A (110)-oriented surface of InS [I4/mmm] (top layer InS, then InS, from the bulk band edges) was studied in HSE06, where its IP equals 4.89 eV.
The (010) surface of MgGa2S4 [C2/c] (ending in MgS2 over Ga2S2, from the bulk band edges) was studied in r²SCAN, where its IP equals 6.16 eV.